First-principles data

DFT-r2SCAN predicts that La as a dilute alloying solute in tetragonal perovskite O3RuSr in I4/mcm (remark: it replaces Sr; with a chemical potential of -5.42 eV for the replaced atom) has a heat of solution from its element of -7.24 eV.